Simulation summary

MACE-MPA-0 (machine-learned potential) predicts that ZrNiGe2 (P4/nmm) (remark: without LO-TO splitting) has a highest zone-center phonon of 260 cm⁻¹.